DFT results

When AlN (wurtzite, P63mc) is measured, the electron affinity is 1.9 eV (298 K). Calculations on a (110) slab of zincblende AlN (7.8 Å film) with SCAN yield a CBM depth below vacuum of 3.02 eV. Calculations on trigonal Ni$_2$Pd (space group P-3m1) with GGA-PBE yield an average DOS within approximately ±0.2 eV of the Fermi level of 1.538 states/eV per atom, a mean carrier speed at the Fermi energy of 2.694 10⁵ m/s, a spin polarisation of the electronic states near the Fermi level of -76.33 % and a maximum local spin moment of 0.749 Bohr magnetons. When undoped SnS2 (hexagonal, P-3m1) is measured, the band gap is 2.3 eV. Calculations on Al substituting for Sn in 2H-SnS2 (space group P-3m1) (under -1.6% of biaxial strain in the (0001) plane, 1 in 18) with PBE+D3(BJ) yield a calculated width of the largest electronic gap close to E$_F$ of 1.290 eV and a calculated E$_{LUMO}$ − E$_{HOMO}$ of 0.000 eV. With r2SCAN+D3(BJ), we obtain for TeSe5 (space group C2) an effective mass of electrons of 0.19 m_0.